Calculated properties

α-cristobalite SiO2(101) with 4.9 single silanols per nm², band of the antisymmetric Si-C stretch of CH3 bonded to Si (mixed with the motion of the slab's own bonds; rock of CH3 bonded to Si; 2 modes per cell) at the reacting site before the step O-SiMe3* + HfCl4 → O-HfCl3* + SiMe3Cl (earlier: SiMe3(NMe2) binds at O-H and loses NMe2 as HNMe2), 1.6 nm² cell / DFT-PBEsol (remark: such values missed their lab check in r2SCAN+rVV10; less sure, as it couples to atoms that were held) / intensity-weighted centroid of the harmonic frequencies 671 cm-1